First-principles data

With HISS, we obtain for cubic Co₂LiSi (Fm3̄m) a density of electronic states g(E) within roughly 0.2 eV on either side of the Fermi level of 0.220 states/eV per atom and an avg. Fermi velocity v_F of 9.049 10⁵ m/s.

With r²SCAN+D3(BJ), we obtain for Pt3Se4Te2 (P3m1) a ΔH_f of -0.42 eV atom⁻¹.

With r²SCANh, we obtain for tetragonal ScNaO₂ (I4₁/amd) a calculated smallest valence-to-conduction band gap at the same k-point of 4.982 eV.

With r²SCAN, we obtain for monoclinic Mg₂Si₂PSbAs₂ (C2) ((001) biaxial strain, ε = -3%) (remark: doubtful) an average electronic part of the relative permittivity of 9.324 and a zero-frequency electronic refractive index (directional average) of 3.054.

Calculations on tetragonal TiSn₂O₄ (P4₂/mbc) with CHGNet 0.3.0 (machine-learned potential) yield a lowest zone-center optical phonon frequency (negative if imaginary) of 44.47 cm-1.

Calculations on monoclinic Al₂Ag₂Se₃Te (C2) ((001) biaxial strain, ε = -2%) with MN15 yield a calculated electronic band gap of 3.56 eV.

With HSE06@PBE, we obtain for rhombohedral ZnSiN₂ (R3̄m) (+2.4% [0001] uniaxial strain, lateral dimensions fixed) a calculated smallest valence-to-conduction band gap at the same k-point of 4.167 eV.

Calculations on CdZn3SiO6 (R3m) with r²SCAN yield an atomic volume of 11.3 Å3/atom.